First-principles data

Task: estimate the DFT-r2SCAN result for a neutral vacant O site (VO) in WGaLiTeO8 (No. 3) (under oxygen-rich conditions).
Answer: formation energy 1.95 eV

Task: estimate the r2SCAN+rVV10 result for a neutral vacant Ba site (VBa) in BiBa5O7 (No. 12) (under barium-rich conditions).
Answer: formation energy 3.95 eV

Q: What does DFT-r2SCAN give for a neutral vacant O site (VO) in CeIn5B6O18 (No. 147) (under oxygen-rich conditions)?
A: The formation energy is 5.58 eV.

Q: What does DFT-r2SCAN give for a neutral O vacancy in Ba2CuNbO6 (Fm-3m) (O-rich)?
A: The formation energy is 1.44 eV.